DFT results

1. HgAs₄ (P2₁2₁2₁): DFT (r2SCAN) cell volume per atom 25.8 Å3/atom